| compound | symmetry | case | theory | remark | result |
|---|---|---|---|---|---|
| cobalt | #225 | kink in the B step (close-packed, with a triangular microfacet) on the (111) surface, for the cobalt atom having 8 neighbors in a 2.94 Å radius, on the unreconstructed high-index (9 11 5) face with one kink every 6.1 Å and 7.1 Å wide terraces | DFT (PBEsol) | - | outward relaxation perpendicular to the vicinal surface relative to the bulk-terminated position -0.09 angstrom; average relative bond-length change Δd/d_bulk -1.5 %; εd − EF (occupied states only) -2.03 eV; local magnetic moment 1.74 μB |
| bare (110) surface of rutile SnO2 | - | etch step CF4(g) → CF3 (on 1 O) + F (on 1 Sn) (CF4 breaking its C-F bond), 1.29 nm² surface cell | r2SCAN+rVV10 | sensitive to the slab's thickness | change in surface-normal dipole per cell with products adsorbed vs. the pre-reaction surface (outward positive) -0.19 e Å |
| interstitial Ge near the interface of HfO2/SiO2 on Si0.75Ge0.25(001) strained to Si | - | 2.3 Å into the amorphous SiO2 from interface 4, the lower (001) face of Si0.75Ge0.25 against SiO2, bonded to 3 O at charge +2, bonded to 1 H + 1 O + 1 Si at charge 0 | HISS | one site in one model; shallow levels aren't counted; the defect moves or rebonds away from this site | stable charge state q for EF anywhere in the Si0.75Ge0.25 band gap 0.00 e |
| Ti impurity at the Sigma 3 (112) symmetric tilt boundary about [1-10] in bcc W | - | A = 0.74 nm² per solute | r2SCAN meta-GGA | this method missed its lab check | segregation energy at the most stable site, relative to a substitutional site in bulk W (negative = favorable segregation) 0.15 eV |
| the reaction Al(acac)Cl* → Al(acac)* + Cl* on Al/Ru-terminated RuAl(110) | - | acac: acetylacetonate | rev-vdW-DF2 | - | length of the breaking Al-Cl bond in the transition state 2.69 angstrom; magnitude of the imaginary vibrational wavenumber at the saddle point, slab kept rigid 101 cm^-1; q_Bader(ads) at the TS 0.58 e; E_ZPE(TS) − E_ZPE(IS) 0.10 eV |
| monoclinic hafnium oxide | #14 | hafnium-site silicon complexed with hafnium-site yttrium, charge 0, spin 1/2, about C1 symmetry, nucleus: Hf with 7 O at 2.02 to 2.32 Å, 2.12 Å from the atom with the most spin | DD-PBE0 on HSE06 geometries | a lower, rearranged state exists; the isotropic part lacks core polarization | ¹⁷⁷Hf isotropic hyperfine parameter a_iso -9.62 MHz; ¹⁷⁷Hf anisotropic hyperfine parameter b (A∥ = a + 2b) 0.69 MHz |
| the reaction Rh(EtCp)(chd)(g) + 9/2 CH3OH(g) → Rh(s) + 13/2 C2H4(g) + 9/2 HCHO(g) | - | chd: 1,3-cyclohexadiene | CCSD(T) with measured sublimation enthalpies | - | ΔH_rxn(298 K) 5.93 eV |
| amorphous indium gallium zinc oxide with an atomic ratio of In:Ga:Zn = 3:1:1 | - | Zn atom (bonded to 4 O; 2.20 Å from the defect) at an O vacancy holding one H (charge -1; as H on metal; the missing O was bonded to 3 In and 1 Zn; nearest metals In at 2.0 Å, Zn at 2.2 Å, In at 2.3 Å, In at 2.3 Å and Ga at 3.0 Å) | r2SCAN meta-GGA | not checked against measurements; a learned potential made the glass; it may ionize in a larger cell; metals trap two of the electrons, and in HSE06 such forms are almost never as stable as charge +1; includes a lasting rearrangement of the glass; without the cell's charged background, about 0.2 eV higher per unit of positive charge; with the core hole its sign may differ | initial-state Zn 1s core-level shift (CLS) from the mean Zn binding energy in the defect-free film -0.03 eV; Zn 1s binding energy shift without final-state effects, relative to the same atom in the absence of the defect 0.15 eV |